Nb3FeCu (Fmmm) / DFT (r2SCAN) / ΔH<sub>f</sub>: 0.24 eV atom⁻¹